Cd on a lattice site in diamond cubic Si (charge -1, spin 1/2, about Cs symmetry, nucleus: Si with 4 Si at 2.36 Å, 5.84 Å from the atom with the most spin, mean of 2 alike) was studied in PBEsol on HSE06 geometries (remark: sensitive to the k-mesh; the isotropic part lacks core polarization), where its isotropic HFCC of ²⁹Si equals -8.26 MHz and its anisotropic ²⁹Si hyperfine constant b (A∥ = a + 2b) equals -1.90 MHz. Within HSE06 hybrid DFT, Ge replacing Si next to a N vacancy defect in β-Si₃N₄ (charge -2, spin 1/2, on the N site with 3 Si at a mean 1.74 Å, about Cs symmetry, nucleus: Si with 3 N at 1.75 to 1.80 Å and 1 Ge at 2.43 Å, 2.43 Å from the atom with the most spin, mean of 2 alike) (remark: the isotropic part lacks core polarization) is found to have an isotropic HFCC of ²⁹Si of -154 MHz and an anisotropic ²⁹Si hyperfine constant b (A∥ = a + 2b) of -10.3 MHz. Within r²SCAN on HSE06 geometries, Al on Si's site next to As on Si's site in alpha-quartz SiO2 [P3221] (charge +1, spin 1/2, about C1 symmetry, nucleus: Si with 4 O at 1.59 to 1.68 Å, 1.68 Å from the atom with the most spin) (remark: HSE06, which gave the structure, may spread the hole too far; the isotropic part lacks core polarization) is found to have an isotropic HFCC of ²⁹Si of 24.7 MHz and an anisotropic ²⁹Si hyperfine constant b (A∥ = a + 2b) of -0.46 MHz. Within r²SCAN on HSE06 geometries, a C vacancy defect next to a C vacancy defect in 4H-SiC (4H polytype, charge +1, spin 1/2, on the hexagonal site of C and the quasi-cubic site of C, about Cs symmetry, nucleus: Si with 4 C at 1.88 to 1.92 Å, 3.09 Å from the atom with the most spin, mean of 2 alike) (remark: the isotropic part lacks core polarization) is found to have an isotropic HFCC of ²⁹Si of -8.41 MHz and an anisotropic ²⁹Si hyperfine constant b (A∥ = a + 2b) of -0.95 MHz.